| Formula | System | Method | Remark | ΔBE(Ti 2p3/2) vs. the substrate peak [eV] |
|---|---|---|---|---|
| TiN(111) with a full NH adlayer extending the nitrogen sublattice | surface Ti atom (bonded to 3 N, and to O of the adsorbate; 0.7 Å above the adsorbate-free surface's top heavy atom) beside adsorbed atomic O, coverage 1.08 per nm² | RPBE ΔSCF on r2SCAN+rVV10 geometries | its lab check passed, but had no case like this; an idealized termination; a bond of the surface opens | 0.30 |